Simulation summary

SevenNet-l3i5 (machine-learned potential) run on Er2AsO2 (I4/mmm) finished: volume = 17.7 Å³/atom
GFN1-xTB (tight binding) run on ordered AgBr0.2I0.8 (I4/mmm), biaxial ε∥ = +2%, (110) plane finished: energy relative to the unstrained cell = 6.564 meV/atom, mean in-plane stress, positive in tension = 1.753 GPa
r²SCAN run on Li2TlAsO4 (I-42m) finished: static permittivity = 12.0
MS-PBEl run on Y3AlN4 (R3m) finished: energy of formation = -1.25 eV/atom
r²SCAN run on ordered Ga0.5Al0.5P (P-4m2), biaxial ε∥ = +1%, (001) plane finished: strain normal to the (001) plane = -0.912 %
PET-MAD-S 1.6 (machine-learned potential) run on Ca4ZnIn (P4/mmm) finished: energy of formation = -0.28 eV/atom
r2SCAN+SOC run on NbMo3 (P4_2/mmc) finished: calculated band gap = 0.00 eV
PBEsol run on ordered CdS0.6Te0.4 (I-4m2) finished: bulk modulus = 52 GPa
PBEsol run on RbBa2TaO5 (Immm) finished: energy of formation = -2.75 eV/atom
r2SCAN+SOC run on YRhInAl4 (P4/mmm) finished: density of states within about 0.2 eV of the Fermi level = 0.236 states/eV per atom
PBEsol+SOC run on Co2AgAl (Fmmm) finished: density of states within about 0.4 eV of the Fermi level = 1.349 states/eV per atom, largest spin moment on one atom = 1.179 μB, largest orbital moment on one atom, in size = 0.100 μB
HSE06 run on CePdAs (P6_3/mmc) finished: volume = 21.7 Å³/atom